We ran r2SCAN meta-GGA on Mg2 O4 Ta1 (Imm2, #44) and found that its E_f is -2.91 eV per atom.

When B3 Fe5 Mn1 (Cmcm, #63) is calculated with r2SCAN meta-GGA, the calculated band gap Eg is 0.00 eV.

When Mn1 O5 Sc1 Th1 (P-1, #2) is calculated with r2SCAN+U (remark: the magnetic order is undecided), the largest atom-resolved magnetic moment is 3.34 μ_B, the magnetic polarization J is 0.00 T and the min(E_non-FM) − EFM is -11 meV per magnetic atom.

When the (301) surface of HgSe (P42/mnm) is calculated with r2SCAN+rVV10 (remark: perhaps lowered by a distortion), the γ_surf is 0.19 J/m^2.

When Gd2 Ni2 O5 (Pnma, #62) is calculated with r2SCAN+U, the calculated minimum vertical gap between the valence and conduction bands is 2.36 eV.

When C1 Co6 Pd3 (Fmmm, #69) is calculated with r2SCAN meta-GGA, the density is 9.41 g/cm^3, the energy relative to competing phases is 198 meV per atom, the cohesive energy (E_coh) is 4.64 eV per atom and the electronic DOS g(EF) is 0.71 per eV per atom.

When ThCr2Si2-type BaRu2As2 is calculated with the RPA on formation and cohesion (on r2SCAN's orbitals), the cohesive energy in the random-phase approximation is 4.85 eV per atom.

When Cu3 Ir7 Ta30(010) (Pmmm, #47) is calculated with r2SCAN meta-GGA, the γ_surf is 2.96 J/m^2.